DFT results

When the $\mathrm{Rh_{Hf}}$ defect in ordered Hf$_{0.5}$Zr$_{0.5}$O$_{2}$ (Pc, monoclinic) (spin magnetic moments of 1 and 0 μB in charge states 0 and -1, respectively) is calculated with DD-r²SCAN, the total mass-weighted distortion ΔQ (0/-1) is 1.78 amu^½ Å and the ΔR$_{max}$ between charge states 0 and -1 is 0.16 angstrom.